Calculated properties

We ran DFT-r2SCAN on tetragonal MnZnGe in P4/nmm, tetragonal and found that its density is 6.78 g/cm³, its energy above competing phases is 39 meV/atom, its cohesive energy is 2.93 eV/atom and its states at Fermi level is 0.40 per eV per atom.
When monoclinic aluminum niobate in C2/m, monoclinic is calculated with r2SCAN+rVV10, the density is 4.35 g/cm³ and the cohesive energy is 6.78 eV/atom.